Simulation summary

Within r²SCAN, O-site F (next to 2 Mn and 1 Pd) in a sheet of MnO4Pd (substituted fraction x = 1/24) (remark: not the ground state) is found to have an ionization energy of 7.43 eV.
Within rSCAN, the (110) surface of Mg2SSe (space group I-42d) (8.2 Å film) is found to have an ionization energy of 6.54 eV.
Within MGGAC, ordered In0.4Al0.6Sb (100) (space group I-4m2) (4.5 Å thick) is found to have an ionization energy of 5.53 eV.
Within r²SCAN, ordered ZnS0.8Te0.2 (100) (space group I-4) (4.3 Å thick) is found to have an ionization energy of 5.99 eV.
Within r²SCAN, CdSe2Te3Zn4 (11-20) (space group R3m) (6.3 Å thick) is found to have an ionization energy of 5.66 eV.
Within LDA, a 2D sheet of BiGaSb2Se6 is found to have an ionization energy of 5.50 eV.
The (11-20) surface of CsZnAs (space group P-6m2) (4.2 Å film) was studied in r²SCAN, where its ionization energy equals 3.04 eV.
Within HISS, the (110) surface of Li2CaBr4 (space group C2/m) (16.2 Å film) is found to have an ionization energy of 8.29 eV.
Within HSE12s, CrH6K3 (110) (space group Fm-3m) (8.9 Å thick) is found to have an ionization energy of 5.41 eV.
BaGaIrO6 (11-20) (space group P312) (5.2 Å thick) was studied in r²SCAN, where its ionization energy equals 6.11 eV.
Within HSE06, KLi2LuSb2 (11-20) (space group P-3m1) (4.6 Å thick) is found to have an ionization energy of 3.99 eV.
Within r2SCAN+rVV10, BiFS (11-20) (space group P63mc) (4.0 Å thick) is found to have an ionization energy of 5.92 eV.